First-principles data

Crystal  Space group  Theory  Result
Cr2Cs6O7  P2_1/c  HSE06  optical permittivity ε_opt 3.15; index of refraction (n) 1.78; linear birefringence 0.010; below-bandgap Fresnel reflectance 0.078; electronic contribution to the polarizability 35.0 Å³ per formula unit
BiSeBr  Pnma  r2SCAN and r2SCAN+rVV10  optical permittivity ε_opt 7.97; lattice contribution to the permittivity ε_latt 25.4; index of refraction (n) 2.82; linear birefringence 0.524; below-bandgap Fresnel reflectance 0.227; electronic contribution to the polarizability 14.9 Å³ per formula unit
Mn3O5B  Pbam  HSE06  optical permittivity ε_opt 4.88; index of refraction (n) 2.21; linear birefringence 0.404; below-bandgap Fresnel reflectance 0.142; electronic contribution to the polarizability 12.5 Å³ per formula unit
BeZn3Se4  I-42m  HSE06  optical permittivity ε_opt 5.91; index of refraction (n) 2.43; linear birefringence 0.010; below-bandgap Fresnel reflectance 0.174; electronic contribution to the polarizability 25.1 Å³ per formula unit
ZnCdSi2As4  I-4  r²SCAN  optical permittivity ε_opt 11.3; lattice contribution to the permittivity ε_latt 2.05; index of refraction (n) 3.36; linear birefringence 0.016; below-bandgap Fresnel reflectance 0.293; electronic contribution to the polarizability 33.6 Å³ per formula unit
Cu3POSe3  Cm  r²SCAN  optical permittivity ε_opt 9.00; lattice contribution to the permittivity ε_latt 2.98; index of refraction (n) 3.00; linear birefringence 0.462; below-bandgap Fresnel reflectance 0.250; electronic contribution to the polarizability 26.2 Å³ per formula unit
CoCaTeO5  C2/c  HSE06  optical permittivity ε_opt 3.58; index of refraction (n) 1.89; linear birefringence 0.055; below-bandgap Fresnel reflectance 0.095; electronic contribution to the polarizability 11.5 Å³ per formula unit
PbBa2B6O12  R-3c  r²SCAN  optical permittivity ε_opt 2.94; lattice contribution to the permittivity ε_latt 7.50; index of refraction (n) 1.71; linear birefringence 0.107; below-bandgap Fresnel reflectance 0.069; electronic contribution to the polarizability 26.4 Å³ per formula unit
Mg2InNbN4  Pmn21  r²SCAN  optical permittivity ε_opt 5.45; lattice contribution to the permittivity ε_latt 5.26; index of refraction (n) 2.33; linear birefringence 0.200; below-bandgap Fresnel reflectance 0.160; electronic contribution to the polarizability 15.6 Å³ per formula unit
Ni2CaO4  P2/c  r2SCAN+U and HSE06  optical permittivity ε_opt 5.24; lattice contribution to the permittivity ε_latt 4.70; index of refraction (n) 2.29; linear birefringence 0.584; below-bandgap Fresnel reflectance 0.154; electronic contribution to the polarizability 10.9 Å³ per formula unit
Cu2B2Se3S  C2  r²SCAN  optical permittivity ε_opt 8.61; lattice contribution to the permittivity ε_latt 1.14; index of refraction (n) 2.93; linear birefringence 0.077; below-bandgap Fresnel reflectance 0.242; electronic contribution to the polarizability 22.1 Å³ per formula unit
Sc2GaF9  P-3m1  HSE06  optical permittivity ε_opt 2.01; index of refraction (n) 1.42; linear birefringence 0.001; below-bandgap Fresnel reflectance 0.030; electronic contribution to the polarizability 11.0 Å³ per formula unit
CaCrP2O8  C2/m  HSE06  optical permittivity ε_opt 3.80; index of refraction (n) 1.95; linear birefringence 0.362; below-bandgap Fresnel reflectance 0.104; electronic contribution to the polarizability 16.2 Å³ per formula unit
TiMn2O6  P-31m  r2SCAN+U and HSE06  optical permittivity ε_opt 7.55; lattice contribution to the permittivity ε_latt 36.0; index of refraction (n) 2.75; linear birefringence 0.147; below-bandgap Fresnel reflectance 0.218; electronic contribution to the polarizability 14.0 Å³ per formula unit
HoO2H2Cl  P2_1/m  HSE06  optical permittivity ε_opt 3.24; index of refraction (n) 1.80; linear birefringence 0.062; below-bandgap Fresnel reflectance 0.082; electronic contribution to the polarizability 7.01 Å³ per formula unit
MgBa2P2  Cmc2_1  HSE06  optical permittivity ε_opt 7.28; index of refraction (n) 2.70; linear birefringence 0.094; below-bandgap Fresnel reflectance 0.211; electronic contribution to the polarizability 24.4 Å³ per formula unit